Calculated properties

r²SCAN+rVV10 run on rhombohedral UAgBa3S6 (R-3c) finished: elastic constant (C11) = 85.7 GPa, elastic constant (C12) = 36.4 GPa, elastic constant (C13) = 29.4 GPa, elastic constant (C33) = 84.0 GPa, elastic constant (C44) = 10.2 GPa, elastic constant (C14) = -4.0 GPa
r²SCAN+rVV10 run on trigonal Ag2LaBaSb2 (P-3m1) finished: mean Bader basin volume (Ba) = 28.8 Å³, mean Bader basin volume (La) = 23.8 Å³, mean Bader basin volume (Ag) = 24.7 Å³, mean Bader basin volume (Sb) = 35.8 Å³
r2SCAN meta-GGA run on tetragonal Mg5La4 (I4/mmm) finished: energy of formation = -0.04 eV per atom
r²SCAN+rVV10 shifted to the HSE06 gap run on Ca2AcPaSb4 (P2/m) finished: refractive index at long wavelengths = 3.98, electronic permittivity = 15.9, refractive index at 589 nm = 3.22, birefringence at long wavelengths = 0.232, birefringence at 589 nm = 0.183, onset of direct absorption at 1 per μm = 0.59 eV
r2SCAN meta-GGA run on monoclinic MgSnS2O8 (C2/m) finished: elastic constant (C44) = 45.6 GPa, elastic constant (C55) = 26.3 GPa, elastic constant (C66) = 32.5 GPa, elastic constant (C15) = -14.1 GPa, elastic constant (C25) = -11.8 GPa, elastic constant (C35) = -4.1 GPa
r2SCAN meta-GGA run on monoclinic UCu4Ba2Se6 (P2_1/c) finished: site moments (U) = 2.05 μB
r2SCAN meta-GGA run on BaCrO4 (Pnma) finished: mean electron mass = 9.10 electron masses
r²SCAN+rVV10 run on K6WAs4 (P63mc) finished: electrons per atom (filled shells, As 4p) = 4.3, band centre from the valence band top (filled shells, As 4p) = -1.31 eV
r²SCAN+rVV10 run on trigonal PaCdTlBr6 (P-31c) finished: sizes of spin moments (with spin-orbit coupling, Cd) = 0.31 μB, sizes of spin moments (with spin-orbit coupling, Pa) = 1.07 μB, net spin moment (with spin-orbit coupling) = 1.93 μB per formula unit
r2SCAN meta-GGA run on orthorhombic Ga2Ru (Fddd) finished: nearest neighbours (Ru–Ga) = 2.56 Å
r2SCAN meta-GGA run on tetragonal Cu3Pd4Mg (P4/mmm) finished: reflectance (450 nm) = 55 %, reflectance (550 nm) = 61 %, reflectance (633 nm) = 64 %, reflectance (650 nm) = 64 %
r2SCAN meta-GGA run on tetragonal Ni2LuSi2 (I4/mmm) finished: plasma frequency = 5.16 eV, rms Fermi velocity = 4.79 ×10⁵ m/s, resistivity times mean free path = 9.76 ×10⁻¹⁶ Ω m², lowest plasma frequency = 4.64 eV, highest plasma frequency = 6.06 eV, resistivity times mean free path along best axis = 7.47 ×10⁻¹⁶ Ω m²
r2SCAN meta-GGA run on orthorhombic Al5Au3Ba2 (Ibam) finished: absorption of a small sphere in water (400 to 700 nm) = 23 μm²/μm³, absorption of a small sphere in water (700 to 1350 nm) = 5.3 μm²/μm³
r2SCAN meta-GGA run on β-Rb2C2O4 finished: distance to the next valence band = 0.00 eV
HSE06 hybrid DFT run on Na2Sc3Cl8 (Cm) finished: sizes of the largest moments within atomic spheres (Sc) = 0.59 μB
r²SCAN+rVV10 run on tetragonal SnIrCa (P4/nmm) finished: unscreened plasma energy of free electrons = 3.39 eV, least unscreened plasma energy over polarisations = 2.91 eV, lowest plasmon = 12.44 eV, sunlight absorbed by an opaque piece = 52 %, daylight through a 10 nm film = 30 %, width of hyperbolic range = 0.00 eV